DFT results

At the r2SCAN+rVV10 level, the etch step *TiF3 + HF(g) → *TiF3-F + H (on 1 O), where F is shared with Ti, Sr and Sr (HF splitting its H-F bond; once the site has reacted with 3 HF) on pristine tetragonal SrTiO₃(001) with TiO₂ termination (1.21 nm^2 surface supercell) (remark: not checked against measurements; the product isn't quite the equation's) shows a reverse reaction barrier with an intermediate as the initial state of 1.19 eV.